Simulation summary

We ran HSE06 on Mg$_{2}$N$_{4}$PaSc (P2/m) and found that its theoretical band gap is 2.60 eV.

When AgPd$_{2}$Zr$_{2}$ (P4/mbm) is calculated with r²SCAN, the density of states at the Fermi energy is 0.77 per eV per atom.